Computed values

Compound	Symmetry	Case	Method	Result
tetragonal PbInPt₅	P4/mmm	-	GGA-PBEsol	E_f -0.19 eV/atom
monoclinic TaZr₂HfTe₈	P2/m	-	PBE+D3(BJ)	E_f -0.71 eV/atom
rhombohedral NbTiC₂	R-3m	+1.8% shear strain between [1-100] and [11-20]	LAK	computed band-gap energy 0.00 eV
monoclinic Mo₃WS₆Se₂	Cm	at 3 GPa	r2SCAN+D3(BJ)	cell volume per atom 17.6 Å³ per atom
epsilon-Ag3Sn	Pmmn	-	LAK	density of states within about 0.2 eV of the Fermi energy 0.272 states/eV per atom
ilmenite-type zinc metasilicate	R-3	-	rigid-ion Morse (force field)	C44 64.24 GPa
tetragonal IrTiSr₂O₆	P4/mmm	-	r²SCAN	volumetric mass density 6.962 g/cm³; average nearest-neighbor distance 2.114 Å; cell parameter a 5.585 Å; c-axis length 3.910 Å; average of the 6 shortest interatomic distances from the Ir site 1.988 Å
orthorhombic Ni₃VSi₈	Cmmm	-	r²SCAN	cell volume per atom 13.5 Å³ per atom